Within r2SCAN, Hg2 Rh1 (space group P4/mmm) is found to have a λ_dip (reflectance) of 440 nm and a reflectivity at the dip of 32 %.

DyAl3(BO3)4 (space group R32) was studied in r2SCAN, where its ab-plane effective electron mass equals 6.7 m_e and its electron effective mass along [001] equals 1.4 m_e.

Within r2SCAN, hexagonal Ni2In is found to have a λ_dip (reflectance) of 470 nm and a reflectivity at the dip of 33 %.

Bi3(O2)(PO4)3 (space group C2) was studied in r2SCAN, where its magnetic polarization J equals 0.083 T.

Cu1 Sb2 Ti6 (space group P-62m) was studied in r2SCAN, where its elastic modulus c11 equals 219 GPa, its elastic modulus c12 equals 101 GPa, its elastic modulus c13 equals 78.3 GPa, its elastic modulus c33 equals 160 GPa and its elastic modulus c44 equals 80.7 GPa.

Within r2SCAN, Ir1 Rh1 V2 (space group P4/mmm) is found to have a ρλ along the worst axis of 8.52 ×10⁻¹⁶ Ω m².

C11H9CuN2O6P (space group P-1) was studied in r2SCAN+rVV10, where its electron effective mass along an axis tilted 16 degrees from [111] equals 47 m_e.

Cr1 Ga2 Ru3 (space group P4/mmm) was studied in r2SCAN, where its elastic modulus c11 equals 355 GPa, its elastic modulus c12 equals 159 GPa, its elastic modulus c13 equals 169 GPa, its elastic modulus c33 equals 343 GPa, its elastic modulus c44 equals 136 GPa and its elastic modulus c66 equals 135 GPa.